Calculated properties

Compound; Space group; Theory; Result
Ba2BiCuS5; Cmc21; r2SCAN+rVV10; "mean Bader charge (Ba) 1.48 e; mean Bader charge (Bi) 1.36 e; mean Bader charge (Cu) 0.68 e; mean Bader charge (S) -1.00 e"
As₃Au₂La₂; C2/m; DFT (r2SCAN); "mean Bader charge (La) 1.65 e; mean Bader charge (Au) -0.46 e; mean Bader charge (As) -0.79 e"
BaNiIn6; P4/mmm; DFT (r2SCAN); "mean Bader charge (Ba) 1.20 e; mean Bader charge (Ni) -0.52 e; mean Bader charge (In) -0.11 e"
Br₃K₇O₂; I4/mmm; r2SCAN+rVV10; "mean Bader charge (K) 0.80 e; mean Bader charge (O) -1.52 e; mean Bader charge (Br) -0.85 e"
CsPa2O6; Fd-3m; DFT (r2SCAN); "mean Bader charge (Cs) 0.93 e; mean Bader charge (Pa) 3.00 e; mean Bader charge (O) -1.15 e"
Al₄Ca₂PdPt₃; P4̄m2; DFT (r2SCAN); "mean Bader charge (Ca) 1.45 e; mean Bader charge (Pd) -1.45 e; mean Bader charge (Pt) -2.93 e; mean Bader charge (Al) 1.83 e"
Ca₅Ge₂P; I4/mcm; DFT (r2SCAN); "mean Bader charge (Ca) 1.31 e; mean Bader charge (Ge) -1.95 e; mean Bader charge (P) -2.24 e"
CdPb₄Rb₃; Pmmn; DFT (r2SCAN); "mean Bader charge (Rb) 0.74 e; mean Bader charge (Cd) -0.19 e; mean Bader charge (Pb) -0.50 e"
Ca₃Ge₂Li₄N₆; C2/m; DFT (r2SCAN); "mean Bader charge (Li) 0.86 e; mean Bader charge (Ca) 1.47 e; mean Bader charge (Ge) 1.85 e; mean Bader charge (N) -1.93 e"
Cs2KAt3; P-3m1; r2SCAN+rVV10; "mean Bader charge (Cs) 0.79 e; mean Bader charge (K) 0.82 e; mean Bader charge (At) -0.80 e"
Mg₈PdSn₂; Immm; DFT (r2SCAN); "mean Bader charge (Mg) 1.40 e; mean Bader charge (Pd) -4.95 e; mean Bader charge (Sn) -3.12 e"
Y5AuZn4; P4/mmm; DFT (r2SCAN); "mean Bader charge (Y) 1.54 e; mean Bader charge (Au) -1.85 e; mean Bader charge (Zn) -1.46 e"
B₂PtRh₂; Cc; DFT (r2SCAN); "mean Bader charge (Rh) -0.06 e; mean Bader charge (Pt) -0.32 e; mean Bader charge (B) 0.22 e"
Ga₆ScV₆; Immm; DFT (r2SCAN); "mean Bader charge (Sc) 1.53 e; mean Bader charge (V) 0.52 e; mean Bader charge (Ga) -0.78 e"
IrMn₂Ni₉; P4/mmm; DFT (r2SCAN); "mean Bader charge (Mn) 0.68 e; mean Bader charge (Ni) -0.09 e; mean Bader charge (Ir) -0.52 e"
Ag₃Al₅Sr₂; Ibam; DFT (r2SCAN); "mean Bader charge (Sr) 1.37 e; mean Bader charge (Ag) -1.61 e; mean Bader charge (Al) 0.42 e"
Rh₄Sb₃Sn; Pm; DFT (r2SCAN); "mean Bader charge (Rh) -0.53 e; mean Bader charge (Sn) 0.68 e; mean Bader charge (Sb) 0.48 e"
C15 Fe₂Y; Fd3̄m; DFT (r2SCAN); "mean Bader charge (Y) 1.39 e; mean Bader charge (Fe) -0.70 e"
AcBr₈NaSn₂; P2/m; r2SCAN+rVV10; "mean Bader charge (Na) 0.88 e; mean Bader charge (Ac) 2.18 e; mean Bader charge (Sn) 1.23 e; mean Bader charge (Br) -0.69 e"
Au₃La₂Sr; P4/mmm; DFT (r2SCAN); "mean Bader charge (Sr) 1.35 e; mean Bader charge (La) 1.51 e; mean Bader charge (Au) -1.46 e"
1T-SSeV; -; r2SCAN+rVV10; "mean Bader charge (V) 1.49 e; mean Bader charge (Se) -0.64 e; mean Bader charge (S) -0.85 e"
PuTiO5; C2/m; r2SCAN+U; "mean Bader charge (Pu) 2.78 e; mean Bader charge (Ti) 2.41 e; mean Bader charge (O) -1.04 e"
YScCS; R3m; DFT (r2SCAN); "mean Bader charge (Y) 1.85 e; mean Bader charge (Sc) 1.79 e; mean Bader charge (C) -2.21 e; mean Bader charge (S) -1.43 e"
Ga₅Ir₆Zn; Immm; DFT (r2SCAN); "mean Bader charge (Ir) -0.86 e; mean Bader charge (Zn) 0.68 e; mean Bader charge (Ga) 0.90 e"
CaFeO₃; P1̄; r2SCAN+U; "mean Bader charge (Ca) 1.63 e; mean Bader charge (Fe) 1.89 e; mean Bader charge (O) -1.17 e"
MoNiTi₂; Fm3̄m; DFT (r2SCAN); "mean Bader charge (Ti) 1.21 e; mean Bader charge (Mo) -1.16 e; mean Bader charge (Ni) -1.27 e"
AsCaZr; I4/mmm; DFT (r2SCAN); "mean Bader charge (Ca) 1.35 e; mean Bader charge (Zr) 0.63 e; mean Bader charge (As) -1.98 e"
RhPtGe2; Pmc21; DFT (r2SCAN); "mean Bader charge (Rh) -0.41 e; mean Bader charge (Pt) -0.66 e; mean Bader charge (Ge) 0.54 e"
AgAl₂Ga₉; C2/m; DFT (r2SCAN); "mean Bader charge (Ag) -0.55 e; mean Bader charge (Ga) -0.11 e; mean Bader charge (Al) 0.78 e"
BaMn₂O₈P₂; I4₁/acd; r2SCAN+U; "mean Bader charge (Ba) 1.67 e; mean Bader charge (Mn) 1.58 e; mean Bader charge (P) 3.86 e; mean Bader charge (O) -1.57 e"
Mo₃NbTa; C2/m; DFT (r2SCAN); "mean Bader charge (Ta) 0.40 e; mean Bader charge (Nb) 0.47 e; mean Bader charge (Mo) -0.29 e"
In₃La₈Sn; Pmmn; DFT (r2SCAN); "mean Bader charge (La) 0.90 e; mean Bader charge (In) -1.77 e; mean Bader charge (Sn) -1.91 e"